DFT results

a V_N in an a-Al2O3 stack with TiN(001) electrodes on both sides and 5.2 excess O/nm² (N = 8.6×10¹³ cm⁻², inside the electrode at 4.3 Å from interface 1, first shell of 6 Ti) was studied in r²SCAN (remark: one site in one model; only its sign was checked against measurements), where its shift of the metal/oxide barrier for electrons (positive toward higher effective work function) equals -0.02 eV. interstitial N in a stack of monoclinic HfO2(010) between TiN(001) electrodes with 7.5 more O per nm² (in the electrode's outer plane at interface 1, 9.4×10¹³ per cm²) was studied in r²SCAN (remark: one site in one model; only its sign was checked against measurements), where its shift of the metal/oxide barrier for electrons (positive toward higher effective work function) equals 0.07 eV. oxygen vacancy in Mo(110)/a-Al2O3/Mo(110) stack (interface 2, a-Al2O3 side, 3.3 Å from the electrode's surface plane, site bonded to 3 Al, 8.9×10¹³ /cm²) was studied in PBEsol (remark: one site in one model; includes a wider rearrangement of the stack; another form of the defect shifts it differently; only its sign was checked against measurements), where its shift of the metal/oxide barrier for electrons (positive toward higher effective work function) equals -0.56 eV. Within HSE06, Si_Hf in an amorphous-HfO2 stack with Ti3AlC(001) electrodes on both sides (3.2 Å from the electrode's outer plane at interface 1, in the amorphous HfO2, at a site bonded to 1 Al + 5 O, 7.2×10¹³ per cm²) (remark: one site in one model; another form of the defect shifts it differently; run without spin; only its sign was checked against measurements) is found to have a shift of the metal/oxide barrier for electrons (positive toward higher effective work function) of -0.30 eV. O interstitial in an electrode/dielectric/electrode stack of amorphous Ta2O5 between TiN(001) (interface #2, 1.9 Å from the electrode's outermost atomic layer, 8.6×10¹³/cm²) was studied in LAK (remark: one site in one model; the oxide holds a little charge at the Fermi level; only its sign was checked against measurements), where its shift of the metal/oxide barrier for electrons (positive toward higher effective work function) equals 0.07 eV. O_N in an amorphous-HfO2 stack with TaN(001) electrodes on both sides (N = 8.0×10¹³ cm⁻², inside the electrode at 4.5 Å from interface 1, first shell of 6 Ta) was studied in r²SCAN (remark: one site in one model; only its sign was checked against measurements), where its shift of the metal/oxide barrier for electrons (positive toward higher effective work function) equals 0.02 eV. Within r²SCAN, Al on Ru's site in a stack of amorphous HfO2 between Ru(0001) electrodes (interface 1, first electrode layer from the oxide, 1 hafnium and 9 ruthenium neighbours, N = 10.5×10¹³ cm⁻²) (remark: one site in one model; only its sign was checked against measurements) is found to have a shift of the metal/oxide barrier for electrons (positive toward higher effective work function) of -0.06 eV. F on O's site in a stack of amorphous Al2O3 between TaN(001) electrodes with 4.8 more O per nm² (2.1 Å from the electrode's outer plane at interface 1, at a site bonded to 2 Al + 1 Ta, 8.0×10¹³ per cm²) was studied in r²SCAN (remark: one site in one model; only its sign was checked against measurements), where its shift of the metal/oxide barrier for electrons (positive toward higher effective work function) equals -0.16 eV.